Computed values

PBEsol predicts that Ag3 Cu1 (space group Pm-3m) (cell parameters taken from PdAg3) (remark: doubtful) has an average band velocity magnitude at EF of 9.725 10⁵ m/s. r²SCAN+SOC gives In1 Zn2 (space group I4/mmm) (remark: doubtful) an average band velocity magnitude at EF of 15.44 10⁵ m/s. mBEEF predicts that In1 Ru1 Zr2 (space group P4/mmm) (remark: doubtful) has an average band velocity magnitude at EF of 2.887 10⁵ m/s. HISS+SOC predicts that Ge1 Ir2 Zn1 (space group P4/mmm) (remark: doubtful) has an average band velocity magnitude at EF of 3.217 10⁵ m/s. r²SCAN+rVV10 predicts that Ir1 La2 Ni1 (space group R3m) (remark: doubtful) has an average band velocity magnitude at EF of 2.553 10⁵ m/s. r²SCAN+rVV10 predicts that Hf1 Mo1 Zr1 (space group P3m1) (remark: doubtful) has an average band velocity magnitude at EF of 3.402 10⁵ m/s. SCAN gives L12 PtPd3 (biaxial ε∥ = -3%, (001) plane) (remark: doubtful) an average band velocity magnitude at EF of 2.794 10⁵ m/s. LDA+U predicts that Ag1 Pd1 Y2 (space group P4/mmm) has an average band velocity magnitude at EF of 5.465 10⁵ m/s. PBEsol gives VPd (space group P4/nmm) (on the lattice of TaPd) (remark: doubtful) an average band velocity magnitude at EF of 2.228 10⁵ m/s. LDA predicts that TiTaWGa (space group F-43m) (remark: doubtful) has an average band velocity magnitude at EF of 2.232 10⁵ m/s. HSE06 predicts that La2 Ru1 Se1 (space group R-3m) (remark: doubtful) has an average band velocity magnitude at EF of 1.881 10⁵ m/s. LDA (VWN)+SOC predicts that Ca1 Cu2 Sn1 (space group R-3m) (cell parameters taken from CaPd2Sn) (remark: doubtful) has an average band velocity magnitude at EF of 7.708 10⁵ m/s.